Simulation summary

C2H6Hg (P21/c), in the unit cell of C2H6Zn | mBEEF (remark: doubtful) | hole effective mass (harmonic mean over directions): 1.434 m_e
CO2 (R-3c), at 1 GPa | LMBJ (remark: doubtful) | hole effective mass (harmonic mean over directions): 6.628 m_e
C4H7N3Te2 (P21/c) | r2SCAN+rVV10 (remark: doubtful: the cells may differ in a second way, such as a distortion that only some of them made, so their differences needn't come from the stated change) | hole effective mass (harmonic mean over directions): 0.926 m_e
Cs2TaOI5 (I4mm) | DFT-LDA | hole effective mass (harmonic mean over directions): 0.593 m_e
C4H16Cl6N2Pt (Immm), uniaxial strain ∥ [100]: -1.6% | mBEEF (remark: doubtful) | hole effective mass (harmonic mean over directions): 4.992 m_e
BaTiS4 (C2/c), under biaxial strain of +2% in the (100) plane | WC (remark: doubtful) | hole effective mass (harmonic mean over directions): 1.053 m_e
KCa2BiO5 (Immm) | mBJ (remark: doubtful) | hole effective mass (harmonic mean over directions): 2.977 m_e
Li2GeO3 (Imm2) | SOGGA | hole effective mass (harmonic mean over directions): 2.156 m_e
C2N2O6Se2 (C2/c), in the unit cell of C2N2O6S2 | r2SCAN+D3(BJ)-ATM (remark: doubtful) | hole effective mass (harmonic mean over directions): 3.240 m_e
SnO (Pca21), uniaxial strain ∥ [100]: -1.5% | SCAN+rVV10 | hole effective mass (harmonic mean over directions): 0.849 m_e | median of the optical transition energies: 4.454 eV | strain-induced change in total energy: 1.344 meV/atom | longitudinal stress in uniaxial tension (+) or compression (−): -1.151 GPa
La2Sn2O7 (Fd-3m) | revTPSS | hole effective mass (harmonic mean over directions): 1.037 m_e
GeMg3O4 (R-3m) | mBJ (remark: doubtful) | hole effective mass (harmonic mean over directions): 4.118 m_e